Computed values

ScFe3Mn3Sn6 intermetallic [P6mm, #183], +1.5% biaxial strain parallel to (0001) | DFT-PBE | spin polarization P close to the Fermi level -27.72 % | maximum spin magnetic moment on a single atom 2.560 Bohr magnetons | E_strain 4.711 meV per atom | average of the two in-plane principal stresses (tension taken as positive) 3.252 GPa
CHfNV [P4/mmm, #123], -2% biaxial strain parallel to (001) | DFT-PBE (remark: doubtful) | spin polarization P close to the Fermi level 7.83 % | maximum spin magnetic moment on a single atom 0.189 Bohr magnetons | E_strain 17.24 meV per atom
MnPtNi6 intermetallic [Fm-3m, #225], +1.5% uniaxial deformation along [001], cell otherwise fixed | DFT-PBEsol (remark: doubtful) | spin polarization P close to the Fermi level -48.88 %
Ba2S6SiV [P-3m1, #164], using the Ba2TiVS6 cell parameters | DFT-PBEsol (remark: doubtful) | spin polarization P close to the Fermi level 97.17 % | maximum spin magnetic moment on a single atom 0.975 Bohr magnetons
neodymium iron copper silicide NdFeCuSi3 [P-6m2, #187] | DFT-PBE | spin polarization P close to the Fermi level 78.59 % | maximum spin magnetic moment on a single atom 2.979 Bohr magnetons
Mn6AlGaC2 [Fm-3m], +1.6% uniaxial strain along [111] | DFT-PBE | spin polarization P close to the Fermi level -38.92 % | maximum spin magnetic moment on a single atom 1.361 Bohr magnetons | E_strain 2.224 meV per atom | uniaxial stress (tension positive) 4.048 GPa
chromium niobium sulfide CrNb2S6, two-dimensional structure | DFT-PBE | spin polarization P close to the Fermi level -24.03 % | maximum spin magnetic moment on a single atom 2.566 Bohr magnetons
ordered Ba0.5Sr0.5RuO3 [P4/mmm, #123], -1% biaxial strain parallel to (100) | DFT-PBEsol | spin polarization P close to the Fermi level 6.90 % | E_strain 3.333 meV per atom | average of the two in-plane principal stresses (tension taken as positive) -3.468 GPa
hafnium tantalum titanium oxide HfTaTi2O8 [Pmmm, #47] | revTPSS | spin polarization P close to the Fermi level 42.97 % | maximum spin magnetic moment on a single atom 0.455 Bohr magnetons
As2FeAlSe6 [R3m] | DFT-PBEsol (remark: doubtful) | spin polarization P close to the Fermi level -21.83 % | maximum spin magnetic moment on a single atom 2.378 Bohr magnetons
barium nickel molybdenum selenide Ba2NiMoSe6 [Fm-3m, #225], external pressure of 1.5 GPa | DFT-PBEsol (remark: doubtful) | spin polarization P close to the Fermi level 18.07 % | maximum spin magnetic moment on a single atom 0.776 Bohr magnetons
H2CoO2 [P-3m1] | r2SCAN+rVV10 | spin polarization P close to the Fermi level -100 % | maximum spin magnetic moment on a single atom 2.706 Bohr magnetons
barium lanthanum iridium oxide Ba2LaIrO6 [Fm-3m, #225] | DFT-PBE | spin polarization P close to the Fermi level -94.00 % | maximum spin magnetic moment on a single atom 0.868 Bohr magnetons
chromium tantalum telluride CrTaTe4 [P-6m2, #187] | DFT-r2SCAN | spin polarization P close to the Fermi level 27.64 % | maximum spin magnetic moment on a single atom 2.686 Bohr magnetons
FeIrNi2 intermetallic [Pmm2, #25] | DFT-PBE | spin polarization P close to the Fermi level -1.16 % | maximum spin magnetic moment on a single atom 2.930 Bohr magnetons
FeIr3 [Pm-3m] | DFT-PBE (remark: not the ground state) | spin polarization P close to the Fermi level 32.00 % | isotropic shear modulus μ (Hill approximation) 160.4 GPa | E_VRH 404.8 GPa | elastic constant C11 441.0 GPa | elastic constant C12 203.6 GPa | elastic constant C44 196.3 GPa